{"compound": "a Si dangling bond (backed by two Ge and one Si) near the interface of HfO2/SiO2 on Si0.75Ge0.25(001) strained to Si", "system": "0.6 Å into the Si0.75Ge0.25 from interface 4, the lower (001) face of Si0.75Ge0.25 against SiO2, total charge 0, reaction: Si• + H2O → Si-OH + H", "method": "r2SCAN + transition-state theory with a kT/h prefactor", "remark": "one path at one site in one model; the released atom ends up bonded, not free; may include a change elsewhere in the stack; not checked against measurements", "log10 of the forward rate constant (s⁻¹) from the ZPE-corrected barrier at 125 °C": 1.5, "log10 of the forward rate constant (s⁻¹) from the ZPE-corrected barrier at 400 °C": 6.4, "decadic logarithm of the ZPVE-corrected rate constant of the reverse reaction in s⁻¹ at 125 °C": -1.2, "decadic logarithm of the ZPVE-corrected rate constant of the reverse reaction in s⁻¹ at 400 °C": 4.8}
{"compound": "Si dangling bond back-bonded to three O atoms near the Si(001)/SiO₂ interface, model 2", "system": "2.6 Å into the amorphous SiO2 from interface 1, total charge 0, reaction: Si-H + HF → Si-F + H2", "method": "HISS + transition-state theory with a kT/h prefactor", "remark": "one path at one site in one model; not checked against measurements", "log10 of the forward rate constant (s⁻¹) from the ZPE-corrected barrier at 125 °C": -7.1, "log10 of the forward rate constant (s⁻¹) from the ZPE-corrected barrier at 400 °C": 1.3, "decadic logarithm of the ZPVE-corrected rate constant of the reverse reaction in s⁻¹ at 125 °C": -24.5, "decadic logarithm of the ZPVE-corrected rate constant of the reverse reaction in s⁻¹ at 400 °C": -9.0}
{"compound": "near-interface oxygen vacancy in a-HfO₂/a-InGa₃Zn₂O₈", "system": "6.3 Å into the amorphous InGa3Zn2O8 from interface 2, total charge +2, reaction: H in the O vacancy + H on a nearby anion → the vacancy + H2", "method": "HSE06 + transition-state theory with a kT/h prefactor", "remark": "one path at one site in one model; an end point may not be fully relaxed; may include a change elsewhere in the stack; not checked against measurements", "log10 of the forward rate constant (s⁻¹) from the ZPE-corrected barrier at 125 °C": -15.7, "log10 of the forward rate constant (s⁻¹) from the ZPE-corrected barrier at 400 °C": -3.8, "decadic logarithm of the ZPVE-corrected rate constant of the reverse reaction in s⁻¹ at 125 °C": 10.2, "decadic logarithm of the ZPVE-corrected rate constant of the reverse reaction in s⁻¹ at 400 °C": 11.5}
{"compound": "O vacancy near the interface in HfO₂/SiO₂/Si(110)", "system": "1.9 Å into the amorphous SiO2 from interface 1, the upper (110) face of Si against SiO2, total charge 0, reaction: Si-Si + H2 → Si-H + H-Si", "method": "HSE06 + transition-state theory with a kT/h prefactor", "remark": "one path at one site in one model; not checked against measurements", "log10 of the forward rate constant (s⁻¹) from the ZPE-corrected barrier at 125 °C": -9.1, "log10 of the forward rate constant (s⁻¹) from the ZPE-corrected barrier at 400 °C": 0.1, "decadic logarithm of the ZPVE-corrected rate constant of the reverse reaction in s⁻¹ at 125 °C": -14.5, "decadic logarithm of the ZPVE-corrected rate constant of the reverse reaction in s⁻¹ at 400 °C": -3.1}
{"compound": "near-interface oxygen vacancy in a-SiO₂/a-InGaZnO₄", "system": "5.5 Å into the amorphous SiO2 from interface 1, total charge 0, reaction: Si-Si + H2 → Si-H + H-Si", "method": "HSE06 + transition-state theory with a kT/h prefactor", "remark": "one path at one site in one model; may include a change elsewhere in the stack; not checked against measurements", "log10 of the forward rate constant (s⁻¹) from the ZPE-corrected barrier at 125 °C": -17.1, "log10 of the forward rate constant (s⁻¹) from the ZPE-corrected barrier at 400 °C": -4.6, "decadic logarithm of the ZPVE-corrected rate constant of the reverse reaction in s⁻¹ at 125 °C": -18.9, "decadic logarithm of the ZPVE-corrected rate constant of the reverse reaction in s⁻¹ at 400 °C": -5.7}
{"compound": "regular network Al-O bond near the interface of a-InGaZn₄O₇ with an a-Al₂O₃ overlayer", "system": "1.3 Å into the amorphous Al2O3 from interface 2, total charge 0, reaction: among the atoms of Al-O + HF, a step that breaks Ga-O, In-O, Zn-F, Zn-O, O-Al, O-H, Al-O and Al-O and forms In-O, Zn-O, O-Al, O-H, O-Al, Al-O, Al-F and Al-F", "method": "HSE06 + transition-state theory with a kT/h prefactor", "remark": "one path at one site in one model; a more direct path may be much lower; more than one step, with one saddle converged; not checked against measurements", "log10 of the forward rate constant (s⁻¹) from the ZPE-corrected barrier at 125 °C": -8.4, "log10 of the forward rate constant (s⁻¹) from the ZPE-corrected barrier at 400 °C": 0.6, "decadic logarithm of the ZPVE-corrected rate constant of the reverse reaction in s⁻¹ at 125 °C": -3.0, "decadic logarithm of the ZPVE-corrected rate constant of the reverse reaction in s⁻¹ at 400 °C": 3.7}
{"compound": "Si dangling bond with back-bonds to two Si and one Ge near the interface between SiO₂ and Si₀.₇₅Ge₀.₂₅(110) pseudomorphic to Si", "system": "0.8 Å into the Si0.75Ge0.25 from interface 2, total charge 0, reaction: Si• + H2 → Si-H + H", "method": "LC-ωPBE + transition-state theory with a kT/h prefactor", "remark": "one path at one site in one model; the released atom ends up bonded, not free; the same calculation in HSE06 missed its lab check", "log10 of the forward rate constant (s⁻¹) from the ZPE-corrected barrier at 125 °C": -1.8, "log10 of the forward rate constant (s⁻¹) from the ZPE-corrected barrier at 400 °C": 4.5, "decadic logarithm of the ZPVE-corrected rate constant of the reverse reaction in s⁻¹ at 125 °C": 7.8, "decadic logarithm of the ZPVE-corrected rate constant of the reverse reaction in s⁻¹ at 400 °C": 10.1}
{"compound": "a Ga dangling bond (backed by three N) near the interface of SiO2 on the polar faces of GaN", "system": "0.7 Å into the GaN from interface 1, the Ga face, (0001), of GaN against SiO2, total charge 0, reaction: Ga-H + HF → Ga-F + H2", "method": "r2SCAN + transition-state theory with a kT/h prefactor", "remark": "one path at one site in one model; the H2 is bound to the site; an end point may not be fully relaxed; more than one step, with one saddle converged; not checked against measurements", "log10 of the forward rate constant (s⁻¹) from the ZPE-corrected barrier at 125 °C": 9.5, "log10 of the forward rate constant (s⁻¹) from the ZPE-corrected barrier at 400 °C": 11.1}